DFT results

We ran PBEsol+D3 on a SrCaHgAs$_{2}$(100) slab [Cmc2$_{1}$] (8.7 Å slab) and found that its valence band maximum below the vacuum level is 3.68 eV.
We ran LDA on a (010) surface slab of Ge$_{9}$C (ca. 8 Å thick) and found that its valence band maximum below the vacuum level is 4.77 eV.
When a (11-20) surface slab of HgGeS (approximately 9 Å thick, with Si on the outermost Ge sites) is calculated with PBEsol, the valence band maximum below the vacuum level is 5.19 eV.
When a Na$_{5}$HCl$_{4}$(11-20) slab [R-3m] (7.8 Å slab) is calculated with HSE06, the valence band maximum below the vacuum level is 5.63 eV.
When a (001) surface slab of Lu$_{2}$ZrO$_{5}$ (slab thickness of about 11 Å, indexed in the ordered cell, Lu atoms nearest the surface replaced with Y) is calculated with vdW-DF2, the valence band maximum below the vacuum level is 4.67 eV.
When a (110)-oriented RbK2H2F surface [I4/mmm] (slab thickness = 11.2 Å) is calculated with PBEsol, the valence band maximum below the vacuum level is 3.59 eV.
When a KAg$_{2}$SbSe$_{4}$(100) slab [I-42m] (17.5 Å slab) is calculated with HSE06, the valence band maximum below the vacuum level is 5.48 eV.
We ran HSE03 on a Na$_{2}$Tl$_{3}$Br$_{5}$(110) slab [C2/m] (8.4 Å slab) and found that its valence band maximum below the vacuum level is 6.06 eV.
We ran r2SCAN on a Pb$_{3}$Sn$_{2}$S$_{2}$Te$_{3}$(010) slab [Cm] (4.4 Å slab) and found that its valence band maximum below the vacuum level is 4.76 eV.
When a K$_{5}$H$_{4}$F(100) slab [Immm] (3.9 Å slab) is calculated with LDA, the valence band maximum below the vacuum level is 3.71 eV.
When a Ga$_{2}$PSb(110) slab [I-42d] (12.3 Å slab) is calculated with PBEsol, the valence band maximum below the vacuum level is 4.88 eV.
When a Li$_{4}$OBr$_{2}$(100) slab [I4/mmm] (5.8 Å slab) is calculated with PBEsol, the valence band maximum below the vacuum level is 5.63 eV.